- hexagonal GaGe₅ (P6̄m2, hexagonal): HSE06 hybrid DFT calculated band gap Eg 0.00 eV
- monoclinic Lu₂P₄ScZr (P2/m, monoclinic): r2SCAN meta-GGA calculated band gap Eg 0.00 eV
- LaZrSbO6 (P312): optB88-vdW calculated band gap Eg 3.35 eV
- fluorite-type platinum dialuminide, -3.6% strain along the [001] axis, no transverse cell relaxation: HSE06 hybrid DFT calculated band gap Eg 0.00 eV [measured: unstrained PtAl2 (Fm-3m): band gap 0 eV (a metal, no gap)]
- Rb2HgTe (Fm-3m): GGA-PBEsol calculated band gap Eg 1.95 eV
- trigonal Hg₂MgS₆Zn₃ (P3m1, trigonal): DD-RSH-CAM calculated band gap Eg 2.34 eV
- TiSnS4 (I-4): r2SCAN meta-GGA calculated band gap Eg 1.30 eV
- W2Si (P-3m1): r2SCAN meta-GGA calculated band gap Eg 0.00 eV